Calculated properties

Calculations on tetragonal BiIn2Ni4Ti4Sb (I-4) (-1.5% equibiaxial strain in (001)) with DFT-LDA yield a calculated Eg (direct) of 0.438 eV.
Calculations on tetragonal Zn3BeS4 (I-42m) with PBEsol+D3 yield a directional harmonic mean hole mass ⟨1/mh*⟩⁻¹ of 0.411 m_e.
With HSE06 hybrid DFT, we obtain for HgSb2Se2Cl2 (C2/m) a calculated Eg (direct) of 1.454 eV.
Calculations on tetragonal ScGaCu2S4 (I-42m) with MACE-MPA-0 (machine-learned potential) yield a bulk elastic modulus of 70 GPa.
Calculations on monoclinic In2Zn2SrBa (Cm) with HSE06 hybrid DFT yield a calculated band gap of 0.0 eV.
Calculations on orthorhombic Ir2BaB2 (Fddd) with r2SCAN+SOC yield a calculated band gap of 0.0 eV.
With r2SCAN+D3(BJ), we obtain for tetragonal OsO4 (osmium(VIII) oxide) (I-42m) a calculated band gap of 3.6 eV.
With HSE06 hybrid DFT, we obtain for MgZnS2 (R3m) a calculated Eg (direct) of 3.658 eV.
Calculations on monoclinic Ir3Rb2CsS6 (Cm) (-1% equibiaxial strain in (001)) with MS-B86bl yield a mean atomic volume of 22 Å3/atom.
Calculations on orthorhombic SrTa2O6 (strontium metatantalate) (Pbam) with DFT (PBEsol) yield a highest Γ-point phonon frequency of the simulation cell of 858.0 1/cm.
With WC, we obtain for rhombohedral LaGaO3 (R-3c) (+1.2% biaxial strain in the (0001) plane) an E_strain of 3.846 meV/atom and a half-trace of the in-plane stress tensor (compression negative) of 4.253 GPa.
Calculations on trigonal Zn4Cd4S7Se (P3m1) with DFT-LDA yield a calculated Eg (direct) of 0.647 eV.
With r2SCAN meta-GGA, we obtain for monoclinic Sr2GeSe4 (P2_1/m) a crystallographic density Dx of 4.646 g cm⁻³, an avg. NN distance rNN of 2.573 Å, a cell parameter a of 7.051 Å, a b lattice parameter of 7.045 Å, a lattice parameter c of 8.521 Å and a lattice angle β of the conventional cell of 107.8 deg. In the lab, Sr2GeSe4 (orthorhombic, Ama2) shows a density of 4.66 g/cm³ (calculated from lattice parameters).
Calculations on InAl3N3P (Pm) with PET-OMAD-S (machine-learned potential) yield a Voigt–Reuss–Hill shear modulus of 61.82 GPa, a VRH Young's modulus of 161.0 GPa, an isotropic Poisson ratio (VRH) of 0.302, a theoretical Vickers hardness (Hv, empirical model) of 9.334 GPa, a longitudinal acoustic velocity (polycrystalline average) of 7.323 km/s and a transverse acoustic velocity vT in polycrystalline form of 3.899 km/s.
Calculations on trigonal Zn3BeS3Te (P3m1) with HSE06 hybrid DFT yield a formation energy per atom of -0.8 eV per atom.
Calculations on La2CoSn (R3m) (+0.8% biaxial strain in the (11-20) plane) with r2SCAN meta-GGA yield a density of electronic states g(E) within roughly 0.2 eV on either side of the Fermi level of 0.906 states/eV per atom, a ⟨vF⟩ of 2.312 10⁵ m/s, an E_strain of 0.503 meV/atom and a half-trace of the in-plane stress tensor (compression negative) of 0.342 GPa.